According to PBEsol, Ca2NI (space group P6_3/mmc) ((10-10) biaxial strain, ε = +1%) has an average volume per atom of 22.3 Å3/atom.